First-principles data

compound, space group, case, functional, remark, result
CuAu-type InGaAs2, -, -, PET-MAD-S 1.6 (machine-learned potential), -, lowest Γ-point phonon frequency excluding acoustic modes (imaginary reported as negative) 66.72 cm⁻¹
Cu1 Pb1 Se2, "P4/mmm, tetragonal", -, MACE-MPA-0 (machine-learned potential), -, volume per atom 23.7 Å³/atom
S1 Te1 W1, "P63mc, hexagonal", -, PBE+D3(BJ), -, volume per atom 20.4 Å³/atom
AgCuSn2, Pnnm, -, DFT (PBEsol), -, electronic density of states near the Fermi level (within about 0.2 eV) 0.335 states/eV per atom
C7 Ge1 Si6, "I-4m2, tetragonal", -, MACE-MPA-0+D3(BJ) (machine-learned potential), -, volume per atom 10.6 Å³/atom
Mg1 O2 Sn1, "Imma, orthorhombic", uniaxial [010] strain of +1.5%, HSE06@PBE, -, calculated lowest direct band-gap energy E_dir 2.579 eV
Cu1 Ni1, "Cmmm, orthorhombic", at p = 9 GPa, DFT (PBE), -, calculated energy gap 0.00 eV
Al2 Bi1 P1, "R-3m, rhombohedral", (0001) plane strained biaxially by -2.4%, PET-MAD-S 1.6 (machine-learned potential), -, volume per atom 19.9 Å³/atom
Ag2 Al2 Co1, "R-3m, rhombohedral", ferromagnetic (11-20) planes stacked antiferromagnetically, DFT (PBE), -, net spin moment 0.00 μB per atom
Cd3MgZnSeTe4, C222, -, DFT (PBE), -, electron effective mass m* 0.09 mₑ
SnGeSeTe, Pmm2, +1.5% biaxial strain in the (001) plane, hybrid DFT (HSE06), "doubtful: the step to a band edge, which was taken from another method's bands, may not hold here", calculated energy gap 0.00 eV
C5 Hf2 Nb2 V1, "R3m, rhombohedral", -, SevenNet-l3i5 (machine-learned potential), -, volume per atom 11.4 Å³/atom
PbSe (lead selenide), -, "ultrathin sheet, -0.5% in-plane uniaxial strain perpendicular to the shortest lattice vector", rVV10, -, conduction band minimum below the vacuum level 3.45 eV
ScInN2, C2/m, -, DFT (PBE), -, calculated lowest direct band-gap energy E_dir 1.493 eV
perovskite magnesium metagermanate, -, -, DFT (PBEsol), -, electron effective mass m* 0.38 mₑ
Ag1 Ir1 Ru2, "Pmm2, orthorhombic", (001) plane strained biaxially by +0.5%, DFT (PBEsol), -, volume per atom 14.4 Å³/atom
BiSb (bismuth antimonide), "Pm-3m, cubic", -, DFT (PBEsol), -, Fermi velocity averaged over the Fermi surface 13.14 10⁵ m/s
Mg4Ga2O7, P63/mmc, at 16 GPa, DFT (PBEsol), -, volume per atom 10.3 Å³/atom
Co2 Ni1 Pt1, "R3m, rhombohedral", -, EAM (force field), -, volume per atom 12.0 Å³/atom
Hf3 P2 S3, "P-62m, hexagonal", -, DFT (PBE), -, volume per atom 19.5 Å³/atom
SiGe, Pm, -, DFT (PBE), -, compression modulus 74 GPa
Ag1 Zn1, "R-3m, rhombohedral", -, DFT (PBEsol), -, crystallographic density Dx 9.365 g cm⁻³; avg. NN distance rNN 2.753 angstrom; cell parameter a 2.829 angstrom; c-axis length 13.30 angstrom; shortest interatomic distance involving Ag 2.753 angstrom
Hf1 O6 Pb2 Zr1, "Pmm2, orthorhombic", "+2% (001) biaxial strain, out-of-plane dimension fixed", DFT (r2SCAN), doubtful, orientationally averaged effective hole mass (harmonic average) 0.665 mₑ
Ag1 Al1 Cu1 Pt1, "Pmmm, orthorhombic", uniaxial [010] strain of -0.8%, optB88-vdW, -, electronic density of states near the Fermi level (within about 0.2 eV) 0.372 states/eV per atom; Fermi velocity averaged over the Fermi surface 7.303 10⁵ m/s; strain-induced change in total energy 0.189 meV/atom; uniaxial stress (tension positive) -0.469 GPa